r²SCAN+rVV10 gives Ruddlesden-Popper Sr2HfO4 ((001) film at -2% biaxial strain, space group Pbca) (remark: not checked against measurements) an effective coordination number (ECN) of hafnium of 6, a Δr_max(Hf) from the ideal site of 0.00 Å and a Δr_max(O) from the ideal site of 0.40 Å. r²SCAN+rVV10//rev-vdW-DF2 gives CNH adsorbed on the Ni (111) facet (remark: the same calculation in rev-vdW-DF2 missed its lab check) an E_form (ref. CH4(g), NH3(g), H2(g)) of 1.95 eV. DFT (LDA) gives a 4-layer stack of BN in Ab Bc Ca Bc stacking (sites lettered from the bottom, anions in capitals) (remark: not checked against measurements) a change in average atomic-site electrostatic potential from layer 1 to layer 2 (numbered from the bottom up) of 163.4 mV, a change in average atomic-site electrostatic potential from layer 2 to layer 3 (numbered from the bottom up) of 141.4 mV and a change in average atomic-site electrostatic potential from layer 3 to layer 4 (numbered from the bottom up) of -157.3 mV. LAK predicts that LaIr2Ge2 [P4/nmm, #129] (structure optimized with r2SCAN) has an average Fermi velocity of 4.93 ×10⁵ m/s. HSE06 on r²SCAN geometries predicts that an H atom (neighbours Zn at 1.78 Å (which has 4 O), Zn at 1.80 Å (4 O); nearest O at 2.46 and 2.51 Å) with the most spin in its sphere at interstitial H (charge 0; as H on metal; nearest metals Zn at 1.8 Å, Zn at 1.8 Å, Zn at 2.5 Å, Zn at 2.6 Å and Ga at 2.8 Å) in low-density a-InGaZnO4 model with ρ = 5.53 g·cm⁻³ (remark: a learned potential made the glass; the structure isn't a minimum in HSE06; this form is never the stable one in HSE06) has a ¹H Fermi contact hyperfine coupling of 886 MHz, a ¹H A-tensor principal value (smallest by absolute value) of 884 MHz, a principal hyperfine parameter Aii of ¹H (second largest in magnitude) of 886 MHz and a principal hyperfine parameter Aii of ¹H (largest in magnitude) of 887 MHz. r²SCAN+rVV10 predicts that a vacuum-separated HfO2 (010) slab containing 6 cation planes and constructed from the antipolar orthorhombic structure (space group Pbca) (indexed to lattice parameters 10.0, 5.2 and 5.0 Å, clean slab with relaxed in-plane lattice vectors, areas of the bulk-truncated slab) (remark: the same calculation in HSE06 missed its lab check; the k-mesh can miss a band edge) has an ionisation energy from the bulk band edge (mean of both faces) of 9.31 eV. r²SCAN+rVV10 predicts that a 3-layer stack of α-In2Se3 (fourfold side down) in AbBcA CbBaC AbBcA stacking (sites lettered from the bottom, anions in capitals) has a lattice parameter fixed to that of the isolated monolayer of 4.028 Å. PBEsol ΔSCF on r²SCAN+rVV10 geometries gives a C atom (in C8H10O2Ru; bonded to O and Ru; C-O 1.20 Å, C-Ru 1.84 Å) of the adsorbed product of the step Ru(dmbd)(CO)3 → Ru(dmbd)(CO)2* + CO* (dmbd = 2,3-dimethylbutadiene) on bare TiN(100) (coverage 0.86 per nm²) (remark: not checked against measurements; the product may have lower forms) a C 1s CLS with the bare-surface work function added, vs. gaseous Ru(dmbd)(CO)3 (C site bonded to O and Ru) of -4.32 eV. RPBE predicts that Al-site Si at the [1-10] symmetric tilt Σ3 (112) grain boundary in CsCl-type IrAl (Γ = 1/0.88 atoms/nm²) (remark: not checked against measurements) has a Rice-Wang change in work of separation per solute atom, solute at its most stable site on either fracture surface (negative if embrittling) of -0.86 eV. scalar-relativistic r²SCAN gives an isolated pair of neutral Ga and Re atoms (lowest electronic state found) a ΔE from the lowest to the next-lowest electronic configuration found at R = 1.1 Å of 0.41 eV, a ΔE from the lowest to the next-lowest electronic configuration found at R = 1.2 Å of 0.26 eV, a ΔE from the lowest to the next-lowest electronic configuration found at R = 1.3 Å of 0.75 eV, a ΔE from the lowest to the next-lowest electronic configuration found at R = 1.4 Å of 0.10 eV, a ΔE from the lowest to the next-lowest electronic configuration found at R = 1.5 Å of 0.87 eV and a ΔE from the lowest to the next-lowest electronic configuration found at R = 2 Å of 0.84 eV. ωB97M-V without VV10//ωB97X-D3(BJ) gives gaseous SF3Br (name: bromotrifluorosulfur) (remark: not checked against measurements) a mean electronic polarisability at zero frequency of 7.39 Å^3. r²SCAN-D4//ωB97X-D3(BJ) gives the gas-phase reaction H2O + SiH(NH2)3 → H2 + Si(OH)(NH2)3 (second reactant: a molecular model of a hydride on nitride; surface modeled: silicon nitride) (remark: not checked against measurements) an activation enthalpy at 298 K relative to the separated reactants on the singlet surface of 103.1 kJ/mol.